Calculations on Ga1 Hf1 Ti2 (Cmcm, no. 63) with r2SCAN yield a per-atom electron population of the occupied Hf(5d) states of 2.9, an occupied Hf 5d band centre relative to E_F of -1.49 eV, a per-atom electron population of the occupied Ti(3d) states of 2.9, an occupied Ti 3d band centre relative to E_F of -1.08 eV, a per-atom electron population of the occupied Ga(4s) states of 1.2 and an occupied Ga 4s band centre relative to E_F of -6.53 eV.

Calculations on Al4 Au3 La2 Si2 (Cmmm, no. 65) with r2SCAN (remark: metallic, and in good metals electrons carry most of the heat) yield a Pugh's ratio B/G of 1.94, a longitudinal speed of sound of 4.80 km s⁻¹, a speed of sound (transverse waves) of 2.65 km s⁻¹, an average sound velocity of 2.96 km s⁻¹, a Debye temperature T_D of 323 K and a glass limit of κ_lat of 0.76 W m⁻¹ K⁻¹.

Calculations on Ba6 Bi3 O1 (Cmc2₁, no. 36) with r²SCAN+rVV10 yield a logarithmic volume derivative of the magnetic moment of -0.30 and an inverse volume compressibility of 23.3 GPa.

Calculations on O5 Se2 Y2 Zr2 (I4/mmm, no. 139) with r2SCAN yield a per-atom electron population of the occupied Se(4p) states of 4.7 and a centre of gravity of the occupied Se 4p states with respect to the top of the valence band of -1.81 eV.

With HSE06, we obtain for Zr(HPO4)2 (I41cd) a computed smallest valence-to-conduction band separation at the same k-point of 6.44 eV and a computed band gap with SOC of 6.41 eV.

Calculations on Cd1 Eu1 Sn1 (P6₃mc, no. 186) with r2SCAN yield a shortest Cd–Sn distance of 2.93 Å and a shortest Eu–Cd distance of 3.26 Å.

With r2SCAN, we obtain for Cu1 Ni9 Sc2 (P4/mmm, no. 123) a magnitude of the Cu quadrupole coupling constant of 1.22 MHz and a highest pure quadrupole resonance frequency of copper of 0.611 MHz.

With r²SCAN+U, we obtain for Ca2VWO6 (P21/c) a hole mass along the b-axis of 3.4 m_0, a m_h at 2° to [100] of 6.2 m_0 and a hole effective mass at 2° from the normal to the ab plane of 9.6 m_0.

Calculations on Al3 Ba2 Ga4 Zn1 (P4̄m2, no. 115) with r2SCAN (remark: metallic, and in good metals electrons carry most of the heat) yield a κ_e (Wiedemann–Franz, 300 K) of 25 W m⁻¹ K⁻¹, a Pugh's ratio B/G of 1.59, a longitudinal speed of sound of 4.40 km s⁻¹, a speed of sound (transverse waves) of 2.57 km s⁻¹, an average sound velocity of 2.85 km s⁻¹, a Debye temperature T_D of 301 K and a glass limit of κ_lat of 0.67 W m⁻¹ K⁻¹.

With r2SCAN, we obtain for Sc3Co2RuSn3 (P-62m) a ρλ figure of merit along the worst transport axis of 44.9 ×10⁻¹⁶ Ω m².

Calculations on MnSbTe2I (C2/m) with r²SCAN+rVV10 yield a centre of gravity of the occupied Te 5s states with respect to the top of the valence band of -11.06 eV, a per-atom electron population of the occupied Te(5p) states of 4.4, a centre of gravity of the occupied Te 5p states with respect to the top of the valence band of -2.63 eV, a per-atom electron population of the occupied I(5p) states of 5.5 and a centre of gravity of the occupied I 5p states with respect to the top of the valence band of -2.38 eV.

Calculations on Mo1 Nb14 Zn1 (P4/mmm, no. 123) with r2SCAN yield a shortest Nb–Mo distance of 2.80 Å, a smallest niobium–niobium separation d_min of 2.81 Å and a shortest Nb–Zn distance of 2.87 Å.